r2SCAN+rVV10 run on fluorinated (10-10) facet of wurtzite-phase ZnO carrying 11.9 F per square nanometre, ligand transfer F* + SiHCl3 → Cl* + SiHFCl2, which hands Cl to a top Zn atom (originally bonded to 4 F and 1 O), periodic surface cell, 1.34 nm² in area (remark: not checked against measurements; the ligand ends on another atom; the surface is metastable, as it has a lower form) finished: reaction energy from the strongest-bound state located to the separated products = 0.58 eV
rev-vdW-DF2 run on the reaction H2O* → OH* + H* on Si-terminated tetragonal WSi2(112) precovered with 14.5 O per nm², 1.24 nm² cell (remark: not checked against measurements; the surface itself rearranges; the layer rearranges into a higher form than its reference, and a lower one may exist; the layer rearranges into a lower form than its reference; the layer has a lower arrangement that the search missed; may include a further rebuilding of the surface) finished: reaction energy with each species adsorbed separately = -0.96 eV